First-principles data

Calculations on HfMoO₄(TeO₃) (space group P3, #143) with r²SCAN+D4 yield a volume of 18.3 Å³ per atom.

Calculations on MoMnP2 (space group P63/mmc) with r²SCAN yield a volume of 13.9 Å³ per atom.